Relaxed structures from a DFT study of these cases:
- C on O's site with added H near the interface of amorphous Al2O3 on amorphous In3GaZn2O8
- C on O's site near the interface of amorphous Al2O3 on amorphous In3GaZn2O8

They can include metastable forms and reference structures, such as a clean host or a free molecule. Learned potentials proposed many of the starting structures, and made any amorphous part.

A periodic cell (Al52CGa10HIn30O157Zn20, charge +1, net moment 2 μB), relaxed in r2SCAN:
271
Lattice="11 0 0 0 11 0 0 0 26.1985" pbc="T T T"
O 0.328 10.117 0.196
In 8.261 3.501 0.305
O 7.504 9.45 0.25
In 2.489 3.744 0.597
O 5.539 7.116 0.617
Zn 3.536 0.343 0.75
Zn 6.867 0.202 0.824
Ga 5.689 5.221 1.034
O 9.189 5.192 0.974
In 3.457 7.45 1.096
In 9.362 9.144 1.109
O 5.917 3.172 1.155
O 1.31 7.768 1.177
O 3.807 5.21 1.396
In 0.041 6.08 1.396
Zn 10.992 2.439 1.565
O 9.127 2.228 1.677
O 3.239 9.696 1.738
O 3.254 2.035 1.897
Zn 1.296 9.715 1.958
O 0.988 3.965 2.251
O 9.365 7.503 2.43
O 5.819 0.078 2.461
O 0.804 0.784 2.53
O 8.807 10.53 2.604
Zn 8.38 5.729 2.655
In 5.281 2.092 2.793
O 6.445 5.609 2.781
O 3.915 7.283 3.168
Ga 2.286 1.501 3.416
Zn 4.105 5.212 3.373
Ga 10.298 0.106 3.509
Zn 8.811 2.733 3.487
In 4.272 9.489 3.548
O 0.518 6.527 3.599
O 0.196 9.445 3.651
O 7.107 1.974 3.931
O 9.342 4.522 3.965
Ga 10.128 7.73 4.133
O 4.655 3.52 4.205
In 7.251 10.695 4.184
O 3.559 0.425 4.27
In 0.557 4.446 4.257
Zn 2.271 7.134 4.276
O 6.106 8.938 4.276
O 9.978 1.516 4.598
In 6.37 6.895 4.58
O 1.683 2.524 4.829
O 2.603 5.285 4.768
O 8.477 7.14 5.057
O 2.916 8.735 5.215
Zn 1.12 9.464 5.405
In 6.348 2.882 5.642
O 8.816 10.153 5.638
O 6.765 5.002 5.738
In 3.157 3.698 5.87
O 10.809 8.051 5.91
Zn 4.326 0.534 6.04
O 6.336 0.507 6
In 8.888 5.017 6.021
O 10.992 4.766 6.238
O 5.18 7.001 6.35
In 9.194 1.054 6.49
Zn 1.183 1.613 6.552
O 4.563 2.434 6.662
O 8.161 2.969 6.754
O 1.185 10.693 6.843
In 8.87 8.412 6.921
Zn 0.372 6.424 7.062
In 3.89 8.362 7.113
Zn 5.941 5.637 7.419
O 10.656 1.912 7.623
O 2.16 2.994 7.647
O 4.291 10.38 7.627
O 9.331 6.411 7.653
C 1.682 7.62 7.88
In 6.424 10.773 8.023
O 7.209 8.764 8.198
Ga 0.994 9.506 8.228
O 4.183 4.866 8.331
H 3.293 5.248 8.303
O 8.353 0.568 8.368
In 3.971 2.583 8.715
O 10.202 9.224 8.833
O 5.948 1.762 8.881
In 7.807 2.769 8.858
O 6.818 4.845 8.962
In 0.405 3.098 9.101
Zn 8.656 5.631 9.28
O 4.185 8.113 9.261
O 9.456 3.884 9.683
Zn 2.402 7.423 9.845
O 1.745 9.784 9.901
In 3.876 10.164 9.901
O 3.197 1.155 10.018
In 9.357 0.085 10.102
In 6.782 8.365 10.24
O 5.991 10.339 10.206
In 5.069 5.13 10.332
O 1.912 3.751 10.368
Ga 10.3 8.101 10.371
O 10.813 1.484 10.468
O 8.66 7.207 10.478
Zn 1.422 0.505 10.72
O 4.688 3.186 10.735
O 0.688 6.965 10.688
O 7.989 1.642 10.847
Zn 6.01 1.522 10.897
O 3.353 6.263 11.138
O 6.157 6.577 11.259
O 9.898 9.556 11.532
Ga 3.048 2.688 11.577
In 9.314 2.896 11.824
In 1.528 5.29 11.883
O 3.732 9.567 12.039
Zn 8.06 6.314 12.182
In 4.553 7.55 12.331
O 2.1 1.276 12.367
O 10.869 4.056 12.398
O 7.962 4.461 12.54
O 6.338 8.735 12.547
O 5.27 1.297 12.683
Zn 5.454 10.426 12.846
O 2.936 4.016 12.86
O 10.016 1.415 13.327
Ga 9.935 9.002 13.309
O 8.711 7.594 13.495
Ga 0.834 1.437 13.649
O 0.62 8.369 13.731
In 2.438 9.475 13.66
O 0.965 5.652 14.046
O 3.438 7.555 14.008
Al 10.964 4.234 14.133
Ga 5.862 2.11 14.197
O 5.684 3.952 14.201
Al 7.547 4.218 14.25
Zn 3.836 4.501 14.387
O 7.675 2.421 14.484
In 7.143 8.536 14.558
O 1.273 10.932 14.601
O 6.286 10.436 14.675
O 0.911 2.893 14.756
O 9.38 9.931 14.826
O 9.426 4.534 14.943
Al 0.739 7.088 14.957
In 9.117 1.093 15.23
O 7.273 5.721 15.314
O 3.051 9.398 15.723
O 5.208 1.592 15.907
O 4.035 5.781 15.903
Al 8.959 5.963 15.929
O 10.192 7.253 15.854
Al 3.637 7.652 15.861
O 5.617 7.696 15.911
O 1.912 6.911 16.228
Al 6.098 0.078 16.284
O 2.979 3.542 16.29
Al 9.747 8.958 16.315
Al 1.8 10.522 16.292
Al 5.766 5.859 16.362
Al 1.198 2.656 16.521
O 8.06 8.479 16.617
O 10.359 2.072 16.709
Al 2.35 5.21 16.693
O 7.781 0.405 16.787
O 2.028 1.15 16.884
Al 4.509 2.88 16.954
O 0.258 9.721 16.951
O 0.609 4.329 17.061
O 5.721 4.184 17.197
Al 9.748 3.574 17.445
O 5.465 9.859 17.391
O 8.856 5.145 17.494
Al 6.514 8.29 17.477
O 8.009 2.878 17.856
O 6.599 6.418 17.947
O 3.844 7.764 17.859
Al 7.239 4.458 18.107
O 2.557 10.259 18.218
Al 7.877 1.218 18.353
O 4.173 2.035 18.444
O 2.518 5.32 18.447
Al 4.063 9.418 18.351
Al 2.503 1.139 18.714
Al 0.799 9.624 18.689
O 1.388 2.584 18.808
Al 2.687 6.979 18.941
Al 1.08 4.389 19.088
O 6.432 0.604 19.185
O 10.15 3.502 19.232
O 1.295 8.003 19.167
O 6.792 8.565 19.238
O 10.119 9.1 19.293
O 9.29 0.882 19.375
Al 10.848 1.857 19.549
O 10.996 5.755 19.487
O 0.756 0.219 19.57
Al 7.177 6.833 19.678
O 7.463 4.758 19.866
Al 10.63 7.448 19.929
Al 5.027 1.552 19.95
Al 9.391 5.054 20.016
O 8.882 6.826 20.054
O 4.494 9.382 20.145
Al 6.341 10.005 20.302
Al 9.434 10.357 20.28
O 3.32 0.89 20.395
O 3.403 6.802 20.538
O 5.857 2.86 20.934
O 1.815 4.32 20.883
O 5.893 6.417 20.858
O 7.929 10.215 21.095
O 0.39 1.918 21.287
Al 6.075 4.667 21.294
Al 4.783 7.785 21.291
O 5.52 0.38 21.408
Al 0.901 0.204 21.478
Al 3.744 10.491 21.494
Al 2.912 5.511 21.623
O 0.116 7.439 21.642
O 2.03 9.841 21.558
O 9.742 4.674 21.72
O 10.366 10.409 21.755
O 6.126 8.788 21.969
Al 1.353 3.105 22.077
O 4.325 4.584 22.19
Al 6.398 1.721 22.258
Al 1.666 8.166 22.4
Al 0.112 5.774 22.565
O 3.593 8.294 22.584
O 8.089 2.169 22.681
Al 7.528 9.518 22.664
O 7.125 4.799 22.809
O 1.891 6.33 22.796
Al 8.688 3.9 22.909
O 2.743 2.399 22.967
O 0.663 4.076 23.315
O 3.924 10.904 23.318
O 0.959 0.428 23.446
Al 10.42 9.985 23.448
Al 4.092 3.411 23.503
O 8.955 8.864 23.486
O 6.998 10.995 23.637
O 5.533 2.378 23.678
Al 2.598 0.876 23.883
O 0.713 8.806 23.879
O 10.056 5.952 23.968
O 4.973 6.411 24.071
Al 8.326 1.248 24.229
Al 6.516 5.72 24.224
Al 4.086 7.866 24.207
Al 5.344 10.746 24.371
Al 9.249 7.374 24.48
O 9.761 0.29 24.572
O 9.257 3.47 24.553
O 7.535 7.064 24.838
O 5.33 9.047 24.827
Al 10.951 4.054 24.907
Al 0.451 0.687 25.347
O 3.951 3.386 25.283
O 2.771 8.038 25.354
O 2.275 0.725 25.565
O 7.389 1.752 25.649
Al 5.622 2.576 25.595
O 6.527 4.555 25.561
Al 0.978 8.443 25.644
O 5.126 0.737 25.834
O 0.352 2.437 25.807
Al 6.51 8.162 25.821
O 10.211 7.824 25.882
O 0.989 5.03 25.977

A periodic cell (Al52CGa10HIn30O157Zn20, charge +3), relaxed in r2SCAN:
271
Lattice="11 0 0 0 11 0 0 0 26.1985" pbc="T T T"
O 0.354 10.228 0.177
In 8.168 3.505 0.264
O 7.512 9.5 0.289
In 2.536 3.729 0.58
Zn 3.513 0.393 0.711
O 5.55 7.209 0.71
Zn 6.827 0.247 0.777
O 5.913 3.166 1.088
O 9.554 4.855 1.123
Ga 5.72 5.303 1.055
In 3.444 7.468 1.097
In 9.399 9.258 1.1
O 1.336 7.966 1.206
In 0.024 6.35 1.287
Zn 10.686 3 1.44
O 3.84 5.24 1.469
O 3.374 9.692 1.579
O 9 2.187 1.656
O 3.358 1.996 1.934
Zn 1.434 9.839 1.951
O 9.415 7.472 2.349
O 5.875 0.108 2.49
O 1.216 3.545 2.455
O 0.919 0.552 2.745
Zn 8.588 5.544 2.679
O 6.661 5.597 2.706
In 5.353 2.181 2.796
O 8.956 10.438 2.756
Ga 2 1.955 3.214
O 3.79 7.412 3.243
In 4.577 9.488 3.261
Zn 4.023 5.213 3.449
Zn 8.895 2.581 3.528
O 0.553 6.442 3.532
Ga 10.431 10.949 3.725
O 0.323 9.277 3.928
O 7.14 1.931 3.957
O 9.489 4.386 4.047
Ga 10.243 7.713 4.044
O 4.721 3.57 4.243
O 6.289 8.845 4.202
In 7.356 10.675 4.223
In 0.631 4.474 4.429
Zn 2.225 7.149 4.401
In 6.628 6.806 4.498
O 3.425 10.812 4.453
O 10.013 1.427 4.69
O 1.8 2.59 4.932
O 2.614 5.29 4.855
O 8.772 7.178 5.078
Zn 1.821 9.985 5.128
O 6.94 4.905 5.631
In 6.343 2.784 5.674
O 8.882 10.046 5.706
Zn 4.36 0.44 5.989
O 6.367 0.403 6.003
O 2.616 8.325 5.983
In 8.967 4.791 6.114
O 5.303 6.811 6.137
In 3.222 3.861 6.168
O 0.462 7.504 6.296
O 0.026 4.653 6.485
In 9.305 0.906 6.606
Zn 1.137 1.713 6.562
O 4.519 2.285 6.61
O 0.943 10.783 6.629
O 8.155 2.82 6.783
C 1.606 7.956 6.953
In 8.746 8.349 6.955
In 4.614 8.327 7.201
Zn 5.948 5.369 7.281
H 2.086 7.099 7.501
O 10.627 1.944 7.715
Zn 0.036 6.133 7.725
O 9.053 6.346 7.676
O 4.323 10.33 7.661
O 2.148 2.9 7.76
O 4.223 4.714 8.036
O 6.877 8.655 8.04
Ga 0.922 9.532 7.989
In 6.428 10.829 8.078
O 8.371 0.48 8.457
O 10.092 9.204 8.565
In 3.994 2.538 8.723
O 5.974 1.744 8.902
In 7.847 2.738 8.887
O 6.804 4.732 8.941
In 0.447 3.036 9.212
O 4.136 7.98 9.228
Zn 8.514 5.555 9.378
O 0.479 6.84 9.591
O 9.475 3.87 9.748
O 1.702 9.649 9.711
Zn 2.302 7.501 9.829
In 3.867 10.075 9.863
In 4.845 5.167 10.04
O 3.26 1.061 10.063
Ga 10.181 8.077 10.068
In 9.321 0.1 10.237
In 6.651 8.289 10.217
O 5.992 10.269 10.212
O 8.548 7.229 10.416
O 10.859 1.396 10.519
O 1.976 3.552 10.492
Zn 1.448 0.372 10.691
O 4.7 3.221 10.703
Zn 6.015 1.634 10.924
O 7.98 1.655 10.903
O 3.121 6.266 11.131
O 5.988 6.489 11.146
O 9.983 9.433 11.395
Ga 3.216 2.432 11.652
In 9.285 2.932 11.893
In 1.69 4.989 12.02
O 3.678 9.467 11.962
Zn 7.948 6.313 12.159
In 4.481 7.445 12.338
O 2.119 1.056 12.391
O 10.843 4.114 12.45
O 7.938 4.479 12.549
O 6.257 8.642 12.535
O 5.152 1.289 12.643
Zn 5.411 10.383 12.769
O 3.049 3.741 12.959
Ga 9.945 8.92 13.226
O 10.014 1.389 13.287
O 8.662 7.589 13.412
Ga 0.831 1.365 13.638
O 0.636 8.262 13.586
In 2.421 9.484 13.633
O 3.38 7.542 14.007
O 1.095 5.537 14.132
Ga 5.849 2.079 14.165
O 5.696 3.92 14.222
Al 10.966 4.201 14.206
Al 7.529 4.204 14.26
O 7.679 2.382 14.39
Zn 3.846 4.407 14.484
In 7.13 8.543 14.527
O 6.275 10.463 14.6
O 1.186 10.852 14.61
O 0.898 2.819 14.745
O 9.386 9.888 14.734
Al 0.786 7.056 14.902
O 9.408 4.508 14.961
In 9.121 1.074 15.204
O 7.264 5.722 15.303
O 3.067 9.417 15.687
O 10.202 7.235 15.75
O 5.202 1.595 15.884
O 4.025 5.792 15.902
Al 8.947 5.97 15.92
Al 3.632 7.664 15.859
O 5.616 7.708 15.889
Al 6.088 0.077 16.234
O 1.902 6.948 16.233
Al 9.763 8.937 16.24
O 2.975 3.548 16.289
Al 1.793 10.502 16.287
Al 5.758 5.873 16.361
Al 1.186 2.644 16.53
O 8.076 8.463 16.571
O 7.772 0.407 16.749
O 10.338 2.072 16.706
Al 2.319 5.226 16.672
O 2.021 1.137 16.858
Al 4.513 2.884 16.949
O 0.243 9.698 16.935
O 0.586 4.341 17.003
O 5.714 4.197 17.2
Al 9.735 3.592 17.427
O 5.473 9.87 17.359
O 8.851 5.17 17.491
Al 6.529 8.305 17.453
O 8.001 2.893 17.835
O 3.844 7.781 17.841
O 6.599 6.44 17.939
Al 7.236 4.475 18.107
O 2.552 10.254 18.197
Al 7.872 1.228 18.321
Al 4.072 9.434 18.331
O 4.161 2.03 18.425
O 2.488 5.337 18.427
Al 2.488 1.14 18.69
Al 0.784 9.629 18.675
O 1.376 2.607 18.753
Al 2.676 6.999 18.913
Al 1.066 4.41 19.09
O 6.431 0.625 19.178
O 10.147 3.531 19.225
O 1.286 8.017 19.172
O 6.802 8.598 19.215
O 10.12 9.123 19.311
O 9.285 0.904 19.353
O 0.764 0.247 19.533
Al 10.84 1.882 19.519
O 10.988 5.775 19.506
Al 7.179 6.868 19.665
Al 5.014 1.571 19.932
O 7.466 4.772 19.869
Al 10.624 7.473 19.939
Al 9.385 5.08 20.032
O 8.877 6.852 20.065
O 4.501 9.412 20.131
Al 6.348 10.034 20.284
Al 9.431 10.39 20.274
O 3.301 0.91 20.387
O 3.406 6.832 20.508
O 5.897 6.449 20.843
O 5.837 2.895 20.917
O 1.808 4.345 20.878
O 7.929 10.244 21.091
O 0.405 1.956 21.259
Al 6.071 4.706 21.279
Al 4.783 7.817 21.261
Al 0.921 0.243 21.422
O 5.509 0.409 21.409
Al 3.74 10.518 21.482
Al 2.913 5.544 21.589
O 2.028 9.869 21.556
O 0.104 7.47 21.66
O 10.376 10.478 21.739
O 9.725 4.73 21.762
O 6.132 8.801 21.962
Al 1.338 3.146 22.085
Al 6.372 1.769 22.229
O 4.331 4.639 22.178
Al 1.67 8.199 22.391
Al 0.135 5.812 22.564
O 3.607 8.311 22.577
Al 7.548 9.514 22.643
O 8.068 2.178 22.696
O 7.108 4.824 22.817
O 1.911 6.366 22.776
Al 8.66 3.903 22.908
O 2.745 2.449 22.959
O 0.675 4.128 23.335
O 3.89 10.927 23.32
Al 10.468 10.089 23.438
O 0.941 0.484 23.464
Al 4.092 3.468 23.482
O 9.003 8.929 23.479
O 6.986 10.96 23.64
O 5.518 2.409 23.666
Al 2.582 0.933 23.874
O 0.729 8.871 23.872
O 10.204 6.033 24.07
O 4.99 6.416 24.149
Al 8.264 1.188 24.198
Al 6.56 5.782 24.229
Al 4.083 7.862 24.2
Al 5.322 10.72 24.333
Al 9.31 7.458 24.463
O 9.75 0.355 24.584
O 9.218 3.648 24.573
O 7.587 7.14 24.838
O 5.322 9.044 24.836
Al 10.918 4.255 24.912
O 3.979 3.441 25.273
O 2.759 8.024 25.343
Al 0.419 0.834 25.366
O 2.259 0.918 25.572
O 7.349 1.757 25.595
Al 5.571 2.516 25.564
O 6.614 4.728 25.648
Al 1.023 8.583 25.627
O 5.11 0.72 25.801
O 0.305 2.588 25.814
Al 6.52 8.202 25.84
O 10.249 7.892 25.907
O 1.044 5.082 26.111

A periodic cell (Al52CGa10HIn30O157Zn20, charge +2, net moment 1 μB), relaxed in r2SCAN:
271
Lattice="11 0 0 0 11 0 0 0 26.1985" pbc="T T T"
O 0.329 10.011 0.234
O 7.569 9.402 0.286
In 8.25 3.381 0.404
In 2.588 3.793 0.592
Zn 6.848 0.172 0.675
Zn 3.558 0.371 0.722
O 5.587 7.139 0.66
O 9.153 5.114 0.909
Ga 5.78 5.241 1.042
In 0.018 5.997 1.092
In 3.501 7.429 1.103
In 9.434 9.043 1.06
O 6.008 3.141 1.194
O 1.33 7.66 1.185
O 3.9 5.216 1.411
Zn 0.045 2.56 1.641
O 3.27 9.705 1.698
O 3.285 2.113 1.844
O 9.193 2.206 1.857
Zn 1.36 9.606 1.962
O 0.943 4.237 2.234
O 5.93 0.118 2.37
O 9.665 7.338 2.381
O 0.881 0.85 2.523
Zn 8.511 5.623 2.653
O 8.995 10.327 2.722
In 5.303 2.083 2.844
O 6.588 5.657 2.763
O 3.861 7.304 3.177
Ga 2.374 1.576 3.394
Zn 4.154 5.291 3.405
Ga 10.465 0.118 3.482
In 4.301 9.511 3.503
Zn 8.842 2.658 3.673
O 0.349 9.435 3.729
O 9.437 4.506 4.016
In 7.317 10.651 3.998
O 3.745 0.551 4.136
O 7.101 1.845 4.145
Ga 10.198 7.87 4.078
O 4.765 3.624 4.213
O 6.151 8.959 4.154
In 0.653 4.593 4.324
In 6.586 6.972 4.528
Zn 2.452 7.212 4.589
O 10.05 1.371 4.731
O 1.784 2.688 4.732
O 0.517 6.778 4.707
O 2.673 5.31 4.803
O 8.634 7.673 5.06
O 3.182 8.897 5.266
Zn 1.356 9.542 5.484
In 6.295 3.044 5.649
O 6.97 5.078 5.652
Zn 3.729 0.461 6.124
In 3.269 3.852 6.073
In 8.966 4.81 6.098
O 7.768 10.551 6.095
O 5.274 6.922 6.182
Zn 1.114 1.794 6.334
O 10.969 4.297 6.368
O 4.569 2.219 6.53
O 10.68 9.521 6.524
O 1.901 0.003 6.63
In 9.2 0.984 6.598
O 8.146 2.881 6.762
In 4.374 8.43 7.134
In 8.881 8.534 7.053
Zn 5.979 5.569 7.333
Zn 0.279 5.937 7.302
O 2.24 7.801 7.441
O 9.401 6.415 7.526
O 4.619 10.449 7.545
O 2.107 2.944 7.639
O 10.926 1.192 7.791
C 1.897 6.713 7.941
O 4.309 4.671 7.973
Ga 0.558 10.333 8.02
O 7.116 8.69 8.149
In 6.61 10.8 8.095
O 8.408 0.737 8.538
In 4.006 2.577 8.641
H 2.606 6.243 8.643
O 5.965 1.772 8.861
In 7.776 2.848 8.931
O 6.911 4.896 8.913
O 10.006 9.448 9.034
In 0.443 2.936 9.098
Zn 8.715 5.674 9.248
O 4.462 8.19 9.277
O 9.563 3.888 9.504
O 1.717 9.863 9.461
In 3.977 10.231 9.777
O 3.224 1.149 9.95
In 4.855 5.231 10.032
In 6.58 8.27 10.156
O 1.877 3.761 10.349
O 6.09 10.372 10.295
In 9.249 0.133 10.351
O 8.576 7.223 10.44
Zn 2.264 8.052 10.38
Ga 10.172 8.206 10.421
O 10.832 1.452 10.543
Zn 1.482 0.447 10.682
O 4.651 3.271 10.672
O 0.592 7.099 10.678
Zn 5.949 1.687 10.913
O 7.934 1.771 10.948
O 3.22 6.352 10.985
O 6.053 6.462 11.211
Ga 3.019 2.774 11.543
O 3.308 9.257 11.713
O 9.87 9.587 11.682
In 1.478 5.346 11.816
In 9.317 2.927 11.923
Zn 7.969 6.322 12.139
O 2.135 1.302 12.307
In 4.491 7.414 12.313
O 10.864 4.107 12.407
O 7.984 4.489 12.583
O 6.185 8.658 12.569
O 5.27 1.253 12.687
O 2.946 4.118 12.803
Zn 5.747 10.46 12.751
O 10.037 1.402 13.323
Ga 9.933 8.955 13.404
O 8.656 7.578 13.492
Ga 0.866 1.424 13.605
In 2.458 9.436 13.633
O 0.63 8.346 13.766
O 3.444 7.544 14.012
O 0.993 5.659 14.057
Ga 5.877 2.082 14.205
O 5.682 3.917 14.219
Al 10.997 4.247 14.154
Al 7.542 4.206 14.273
Zn 3.828 4.471 14.379
O 7.698 2.401 14.456
In 7.103 8.468 14.575
O 1.331 10.928 14.553
O 0.95 2.88 14.715
O 6.397 10.433 14.652
O 9.411 9.924 14.886
O 9.459 4.503 15.004
Al 0.755 7.077 14.992
In 9.139 1.068 15.231
O 7.281 5.694 15.339
O 3.083 9.386 15.701
O 5.237 1.551 15.904
O 4.041 5.764 15.895
O 10.199 7.243 15.869
Al 3.647 7.636 15.869
O 5.616 7.668 15.92
Al 8.966 5.958 15.957
Al 6.145 0.047 16.273
O 3.01 3.519 16.26
O 1.932 6.903 16.256
Al 1.829 10.511 16.258
Al 5.763 5.83 16.375
Al 9.753 8.944 16.364
Al 1.228 2.636 16.486
O 8.064 8.432 16.626
O 10.393 2.055 16.679
Al 2.374 5.189 16.684
O 7.816 0.382 16.794
O 2.059 1.134 16.854
Al 4.53 2.85 16.939
O 0.301 9.702 16.927
O 0.645 4.313 17.021
O 5.731 4.158 17.195
Al 9.769 3.566 17.389
O 5.493 9.836 17.376
O 8.876 5.144 17.528
Al 6.522 8.259 17.489
O 8.03 2.867 17.82
O 3.867 7.749 17.862
O 6.596 6.394 17.954
Al 7.248 4.437 18.104
O 2.591 10.251 18.202
Al 7.893 1.215 18.346
Al 4.088 9.405 18.343
O 4.194 2.017 18.433
O 2.548 5.292 18.439
Al 2.531 1.125 18.687
Al 0.832 9.603 18.657
O 1.415 2.562 18.783
Al 2.703 6.956 18.933
Al 1.1 4.365 19.064
O 6.447 0.6 19.175
O 10.184 3.482 19.175
O 1.321 7.993 19.167
O 6.795 8.543 19.246
O 10.13 9.077 19.235
O 9.309 0.867 19.354
O 0.027 5.744 19.446
O 0.771 0.189 19.536
Al 10.867 1.837 19.511
Al 7.189 6.809 19.681
Al 5.046 1.553 19.948
O 7.469 4.742 19.859
Al 9.412 5.035 19.936
Al 10.647 7.43 19.899
O 8.902 6.807 20.02
O 4.509 9.373 20.142
Al 9.449 10.33 20.239
Al 6.355 10.001 20.287
O 3.325 0.892 20.388
O 3.408 6.785 20.54
O 5.87 2.852 20.941
O 1.836 4.293 20.87
O 5.912 6.407 20.873
O 7.948 10.198 21.069
O 0.415 1.876 21.251
Al 6.107 4.652 21.297
Al 4.796 7.775 21.289
Al 0.921 0.164 21.423
O 5.537 0.378 21.396
O 2.06 9.814 21.55
Al 3.764 10.499 21.466
O 9.784 4.631 21.623
Al 2.92 5.489 21.623
O 0.12 7.419 21.622
O 10.387 10.367 21.715
Al 1.372 3.062 22.037
O 6.126 8.795 21.989
O 4.341 4.582 22.209
Al 6.458 1.704 22.255
Al 1.678 8.124 22.377
Al 0.084 5.721 22.504
O 8.134 2.223 22.64
O 3.592 8.227 22.596
Al 7.542 9.543 22.651
O 7.152 4.81 22.818
O 1.854 6.269 22.793
Al 8.766 3.996 22.923
O 2.743 2.375 22.984
O 0.6 3.979 23.272
O 3.93 10.879 23.293
O 0.947 0.39 23.434
Al 10.441 9.976 23.413
Al 4.115 3.376 23.487
O 8.964 8.861 23.477
O 7.03 0.04 23.596
O 5.567 2.365 23.672
O 9.856 5.843 23.804
Al 2.588 0.825 23.859
O 0.727 8.779 23.867
Al 8.457 1.387 24.209
Al 6.529 5.698 24.237
O 4.991 6.407 24.154
Al 4.121 7.874 24.215
Al 5.374 10.768 24.312
Al 9.232 7.33 24.391
O 9.78 0.255 24.584
O 9.278 3.292 24.558
O 5.364 9.072 24.833
Al 0.007 3.769 24.881
O 7.545 7.049 24.85
O 3.991 3.377 25.274
Al 0.458 0.586 25.373
O 2.8 8.02 25.368
O 2.272 0.627 25.545
O 7.431 1.715 25.646
Al 5.661 2.592 25.579
O 6.548 4.514 25.567
Al 1.023 8.39 25.61
O 5.139 0.746 25.795
O 1.028 4.874 25.827
O 10.269 7.677 25.803
Al 6.531 8.156 25.813
O 0.329 2.3 25.896
